When NaNCO(11-20) surface (R3m, #160) (thickness t = 6.9 Å) is calculated with r²SCAN+rVV10, the electron affinity is 1.37 eV.
We ran DFT (LDA) on Y2O3(010) surface (Pbcn, #60) (thickness t = 8.7 Å) and found that its electron affinity is 2.80 eV. Measurements on Y2O3 (Ia-3) find an electron affinity of 1.84 eV.
When PtRbCsCl6(110) surface (F-43m, #216) (thickness t = 14.7 Å) is calculated with HSE06@PBE, the electron affinity is 4.60 eV.
When chalcopyrite-type CuPN2(110) surface (thickness t = 4.6 Å) is calculated with PBE+D3(BJ), the electron affinity is 4.07 eV.
We ran DFT-PBEsol on the (001) surface of AgP2 (P21/c) (10.7 Å film) and found that its electron affinity is 5.10 eV.
When a two-dimensional structure of CdPbTe2 (R3m, #160) (2 layers thick) is calculated with PBE+D3(BJ) (remark: doubtful), the electron affinity is 4.32 eV.
We ran DFT (r2SCAN) on α-V2O5(010) surface (thickness t = 5.8 Å) and found that its electron affinity is 5.17 eV. When V2O5 (Pmmn) is measured, the electron affinity is 6.46 eV.
We ran DFT-PBE on a sheet of SrSbSe3 and found that its electron affinity is 4.74 eV.